Simulation summary

* KB4N4 [P-6m2, #187]: r²SCAN+rVV10 computed bandgap 0.00 eV
* CaZrN2 [R-3m]: DFT-r2SCAN computed bandgap 0.82 eV